DFT results

With SCAN, we obtain for C3H6CrN2O6 in P21/m a calculated smallest direct gap of 1.494 eV.
With HSE, we obtain for Rb₂CaF₂I₂ in I4/mmm a calculated band gap of 5.31 eV.
Calculations on WMoRuNi in Pmm2 (+1.6% [010] uniaxial strain, lateral dimensions fixed) with rSCAN yield a density of states within about 0.2 eV of the Fermi level of 0.953 states/eV per atom and a mean Fermi velocity of 3.545 10⁵ m/s.
Calculations on KHgF₃ in Pm3̄m with r²SCAN yield a Poisson's ratio (Hill average) of 0.395, a longitudinal speed of sound in a polycrystal of 3.830 km/s, a transverse speed of sound in a polycrystal of 1.596 km/s and an elastic Debye temperature of 203.5 K.
Calculations on PtAlIn in P4/nmm (+2.25% uniaxial strain along [100], other dimensions held) with rev-vdW-DF2 yield a density of states within about 0.2 eV of the Fermi level of 0.400 states/eV per atom, an energy relative to the unstrained cell of 4.862 meV/atom and a uniaxial stress, positive in tension of 3.351 GPa.
With r²SCAN, we obtain for Ga₅Al₃Sb₅As₃ in Pm a density of 4.845 g/cm³, a mean distance to the nearest neighbour of 2.544 Å, a lattice constant a of 8.535 Å, a lattice constant b of 4.236 Å, a lattice constant c of 11.98 Å and a β of the conventional cell of 90.45 °.
Calculations on AgIn₄ in R3̄m with r2SCAN+D3(BJ) yield a volume of 23.5 Å³ per atom.
With MACE-MPA-0 (machine-learned potential), we obtain for TiIr3SiGe in P-6m2 a volume of 14.3 Å³ per atom.
Calculations on KB₂BiO₆ in R3̄ with HSE yield a calculated smallest direct gap of 4.005 eV, a shear modulus (Hill average) of 31.46 GPa, a Young's modulus (Hill average) of 79.32 GPa, an elastic constant C11 of 155.3 GPa, an elastic constant C12 of 35.94 GPa and an elastic constant C13 of 31.28 GPa.
Calculations on HfAuZn₄ in P6/mmm (-2.4% [0001] uniaxial strain, lateral dimensions fixed) with TPSS yield a density of states within about 0.2 eV of the Fermi level of 0.348 states/eV per atom.
With vdW-DF-C09, we obtain for Y₃Pd₃CdPb₂ in Amm2 a density of states within about 0.2 eV of the Fermi level of 0.616 states/eV per atom.
With SevenNet-l3i5 (machine-learned potential), we obtain for L12 Ni3Ge in Pm-3m an energy of formation of -0.28 eV per atom. As measured, Ni3Ge (Pm-3m) has a formation enthalpy of -117 kJ/mol.
Calculations on Mn2Co4AlGe in P4/mmm (+3% uniaxial strain along [001]) with r²SCAN yield a volume of 11.5 Å³ per atom.
Calculations on Zr₃PtS₆Se₂ in P3m1 with rev-vdW-DF2 (remark: doubtful: the gap is so narrow that the bands may be inverted) yield a hole mass (harmonic mean over directions) of 2.077 m_e.
Calculations on Ni8AgIn3 in P-6m2 with r²SCAN yield a calculated band gap of 0.00 eV.
With AM05, we obtain for WSi in P2₁3 (same cell size and shape as CrSi) a density of states within about 0.2 eV of the Fermi level of 0.464 states/eV per atom.
With EV93, we obtain for antiperovskite Sr3SnO in Pm-3m (-2% biaxial strain in the (001) plane) a calculated band gap of 0.00 eV.
Calculations on NiPdSe2 in Pnnm with r²SCAN yield a calculated band gap of 0.00 eV.
With DD-r2SCANH, we obtain for Cs₃NbO₄ in I4̄2m a calculated smallest direct gap of 6.422 eV.
Calculations on ScCdGa in P6̄m2 with HSE yield a density of states within about 0.2 eV of the Fermi level of 0.396 states/eV per atom and a mean Fermi velocity of 8.139 10⁵ m/s.
Calculations on ScZr₄TiGe₄ in P4/m with HISS+SOC yield a calculated band gap of 0.00 eV.
Calculations on TaIr in Cmcm with OFR2 yield a calculated band gap of 0.00 eV.
Calculations on Fe₃CoPt₄ in C2/m with GGA-PBEsol yield a volume of 13.3 Å³ per atom.
With HSE, we obtain for ScBiO₃ in Cc (under 5 GPa pressure) a calculated band gap of 3.70 eV.